DFT results

Crystal & Case & Theory & Remark & Quadrupole coupling C_Q of ¹⁷O [MHz] \\
\hline
amorphous InGaZnO4 with a low mass density of 5.24 g cm⁻³ & O atom (bonded to 2 In, 1 Ga and 1 Zn at 1.83 to 2.36 Å), undefected host, quenched structure no. 3 & r2SCAN with semicore states & such values missed their lab check; a learned potential made the glass & -2.53 \\